Calculations on the (0001) surface of Pd3AuSb8 [R-3] (3.8 Å film) with PBEsol yield a surface energy per unit area of 0.53 J m-2. Calculations on tetragonal In2PSb [No. 122] with CAM-B3LYP yield a theoretical E_gap of 2.85 eV. With r2SCAN+D3(BJ)-ATM, we obtain for tetragonal Cu-In-Ga compound Cu2In3Ga [No. 115] an average DOS within approximately ±0.4 eV of the Fermi level of 0.301 states/eV per atom. With r2SCAN+SOC, we obtain for tetragonal Ca-Mg-La compound CaMg4La5 [No. 123] an average DOS within approximately ±0.2 eV of the Fermi level of 1.050 states/eV per atom. With r2SCAN+SOC, we obtain for a neutral Hf vacancy defect (next to 5 Hf, 1 Nb and 8 Zn) in tetragonal Hf-Nb-Zn compound Hf4NbZn5 [No. 123] (supercell size: 40 atoms, reference: pure elements) (remark: doubtful: it includes the strain energy of another functional's geometry) an E_form of 1.83 eV. With rVV10, we obtain for a neutral S vacancy defect (site 2 of 3) in monoclinic TiPtS3Se [No. 8] (supercell size: 36 atoms, reference: pure elements) an E_form of 1.68 eV. With PBEsol, we obtain for hexagonal iron cobalt silicide (FeCoSi) [No. 189] a cell parameter a of 5.856 Å, a c of 3.369 Å, a mass density of 7.113 g cm⁻³, a nearest-neighbor distance averaged over all atoms of 2.286 Å and a minimum distance between any two atoms of 2.220 Å. With r2SCAN+SOC, we obtain for HfPdIn2 [P4/mmm] an average DOS within approximately ±0.4 eV of the Fermi level of 0.390 states/eV per atom.